- bare RuAl(110), surface Al atom (bonded to 6 Ru and 2 Al, and to F of the adsorbate; 0.1 Å above the adsorbate-free surface's top heavy atom) beside reacted SF6 (split into F3S (on Ru), 2 × F (on Al and Ru) and F (on Al)), coverage 1.00 per nm²: RPBE ΔSCF on r2SCAN+rVV10 geometries (remark: its lab check passed, but had no case like this; its calibration, in a metal, may not carry over; other products may be lower) Fermi-referenced Al 2p3/2 XPS binding energy calibrated to a single measured peak 72.33 eV
- am-Al2O3 with a surface F concentration of 7.2 at./nm², surface Al atom (bonded to 2 F and 2 O; 1.0 Å below the surface's top heavy atom): PBEsol ΔSCF on r2SCAN+rVV10 geometries (remark: its lab check passed, but had no case like this; one small patch, and a learned potential made the glass; the surface is metastable, as it has a lower form; its calibration, in a metal, may not carry over) Al 2p3/2 core-electron binding energy (CEBE) relative to vacuum after calibration to a single measured line 80.93 eV